compound & case & theory & remark & result \\
\hline
Langmuir–Hinshelwood step acac(a) + NH$_3$(a) → Hacac(a) + NH$_2$(a) over Mo(110) & Hacac: acetylacetone (enol), acac: acetylacetonate & r2SCAN+rVV10//rev-vdW-DF2 & not checked against measurements & reaction energy with each species adsorbed separately 0.38 eV \\
gaseous BH2(OEt) & name: ethoxyborane & PBE0-D3(BJ)//ωB97X-D3(BJ) & not checked against measurements & vertical IE 10.90 eV; adiabatic ionization potential 9.89 eV \\
amorphous InGaO_x (In/Ga = 1/1) & In atom (bonded to 7 O; to 6 O without the defect; 3.91 Å from the defect) at an O vacancy (charge +2; the missing O was bonded to 3 In and 1 Ga; nearest metals Ga at 2.0 Å, In at 2.3 Å, In at 2.5 Å, In at 2.7 Å and In at 3.3 Å) & LAK on r2SCAN geometries & such values missed their lab check, which had only other elements; a learned potential made the glass & ¹¹⁵In nuclear quadrupole coupling constant (C_Q) -186 MHz \\
clean AlAs(110) & band of the symmetric C-H stretch of CH3 bonded to C (3 modes per cell) at the reacting site after the step AsH2C(CH3)3(g) → AsHC(CH3)3* + H* (at two bonded surface atoms (bare Al and bare As)), lateral cell size 1.4 nm² & rev-vdW-DF2 & not checked against measurements; the product may have lower forms & IR intensity per cell with the field normal to the surface 46 km/mol \\
low-density a-InGaZnO$_4$ model with ρ = 5.53 g·cm⁻³ & In atom (neighbours O at 2.03, 2.11, 2.12, 2.28 and 2.32 Å; nearest metal Ga at 2.98 Å; 2.58 Å from the defect) at an O vacancy (charge +2; the missing O was bonded to 2 In and 2 Zn; nearest metals In at 2.0 Å, Zn at 2.5 Å, In at 2.6 Å, Zn at 3.1 Å and Zn at 3.3 Å) & r2SCAN ΔSCF & not checked against measurements; a learned potential made the glass; includes a lasting rearrangement of the glass; without the cell's charged background, about 0.2 eV higher per unit of positive charge & In 3d core-level binding energy shift relative to the In average in the defect-free film 0.58 eV \\
amorphous GaZnO_x (Ga/Zn = 5/1) & O atom (bonded to 3 Ga; to 2 Ga and 1 Zn without the defect; 2.08 Å from the defect) at an O vacancy (charge +2; the missing O was bonded to 2 Ga and 1 Zn; nearest metals Ga at 2.0 Å, Zn at 2.4 Å, Ga at 2.9 Å, Ga at 3.0 Å and Ga at 3.1 Å) & r2SCAN meta-GGA & such values missed their lab check; a learned potential made the glass; includes a lasting rearrangement of the glass & ¹⁷O quadrupolar coupling constant C_Q 6.90 MHz; quadrupole asymmetry parameter η 0.34 \\
first transition state in the aqueous cleavage of the Si-O bond of Si(NHSiH3)(OSiH3)(OH)-OSiH3 (a cluster model of silicon oxynitride) by water (helped by H3PO4) & 3 further explicit waters, etchant at 1 mol/L, associative path; at this point: Si-O forms & B3LYP-D4/C-PCM & - & interatomic distance r(Si-O) for the bond to the departing group 1.609 Å; absolute value of the imaginary frequency 131 cm^-1; forming Si–O bond distance 2.358 Å; entering group–reaction centre–leaving group angle 82 ° \\
CH$_3$CH$_2$CH adsorbed on the Ru (10-15) facet & - & rev-vdW-DF2 & - & minimum adsorbate–surface C–Ru distance 2.04 Å; longest C-H bond length in the adsorbate 1.11 Å; longest intra-adsorbate C-C bond length 1.54 Å \\